First-principles data

DFT-LDA predicts that ZrSiTe (zirconium silicon telluride) (#129) (remark: doubtful) has a near-Fermi-level density of states (DOS, window half-width ≈ 0.2 eV) of 0.153 states/eV per atom. PBE+D3(BJ) predicts that In4PAsSb2 (R3m) (-1.5% biaxial strain in the (0001) plane) (remark: doubtful) has a near-Fermi-level density of states (DOS, window half-width ≈ 0.2 eV) of 0.051 states/eV per atom. r2SCAN meta-GGA predicts that Ru3CoAl6 (P3m1) has a near-Fermi-level density of states (DOS, window half-width ≈ 0.2 eV) of 0.482 states/eV per atom. r2SCAN meta-GGA gives ordered Zr0.5Ti0.5Si2 (#22) ((010)-plane biaxial strain: -0.8%) a near-Fermi-level density of states (DOS, window half-width ≈ 0.2 eV) of 0.328 states/eV per atom, a ΔE vs. the undeformed cell of 2.647 meV/atom and a direction-averaged in-plane stress σ_ip (positive for tension) of -3.403 GPa.